formula  method  VBO (film relative to the substrate) [eV]  CBO (film relative to the substrate) [eV]
P-31m CaSb$_2$O$_6$ (11-20) with a P4$_2$/mnm SnO$_2$ (100) overlayer  r²SCAN+rVV10 with HSE06 band edges  0.07  -1.89